Computed values

Within LAK on r2SCAN geometries, an O atom (bonded to 2 In and 1 Ga at 1.83 to 2.15 Å) in amorphous InGaZnO4 of low density (5.24 g/cm³) (defect-free, quenched sample 1) (remark: such values missed their lab check; a learned potential made the glass) is found to have an oxygen-17 quadrupolar coupling C_Q of 4.54 MHz.